{"formula": "SrSi2-type barium disilicide", "case": "Nb_Si, 1/16 substitution", "xc": "SevenNet-0+D3(BJ) (machine-learned potential)", "substitution energy E_sub [eV]": 1.70}
{"formula": "(110)-oriented Nb2IrPd surface", "sg": "P4/mmm, no. 123", "case": "4.0 Å slab", "xc": "DFT-r2SCAN", "vacuum work function [eV]": 4.23}
{"formula": "HfSnPtS6", "case": "free-standing 2D crystal", "xc": "DFT (LDA)", "CBM depth below vacuum [eV]": 5.28}
{"formula": "(010)-oriented MnCo2 surface", "sg": "Cmcm, no. 63", "case": "6.3 Å slab", "xc": "DFT-HSE06", "theoretical band gap [eV]": 0.00}
{"formula": "(101)-oriented Ge2Si surface", "sg": "I41/amd, no. 141", "case": "11.6 Å thick hydrogen-passivated film", "xc": "HSE06@PBE", "ionization potential (IP) [eV]": 4.74}
{"formula": "(001)-oriented CuSn2 surface", "sg": "Pnma, no. 62", "case": "11.7 Å slab", "xc": "DFT (LDA)", "theoretical band gap [eV]": 0.00}
{"formula": "Zr2Sn3PtSe6Te6", "sg": "Cm, no. 8", "xc": "PET-OMAD-S (machine-learned potential)", "remark": "doubtful: it includes the strain energy of another functional's geometry", "enthalpy of formation [eV per atom]": -0.48}
{"formula": "Hf3ZrS2Se6", "sg": "Pm, no. 6", "xc": "PET-MAD-S 1.6+D3(BJ) (machine-learned potential)", "atomic volume [Å^3/atom]": 24.6}
{"formula": "Hf2CSn", "sg": "R3m, no. 160", "case": "neutral V_Hf (site 1 of 2), 28-atom supercell, referenced to the pure elements", "xc": "DFT-HSE06", "remark": "doubtful: it includes the strain energy of another functional's geometry", "defect formation enthalpy ΔHf [eV]": 4.42}
{"formula": "CoNi2Sn4", "sg": "R-3m", "case": "Mn substituting for Ni, 1 in 8", "xc": "HSE12s", "remark": "doubtful", "cell spin magnetic moment [μ_B]": 13.67}
{"formula": "IrRh2Pt12", "sg": "I4/m, no. 87", "xc": "PET-OMat-S (machine-learned potential)", "bulk elastic modulus [GPa]": 239}
{"formula": "CaAu4Cd2", "sg": "I4/mmm, no. 139", "case": "Pt_Au, 1/16 substitution", "xc": "PET-OMat-S (machine-learned potential)", "substitution energy E_sub [eV]": 0.01}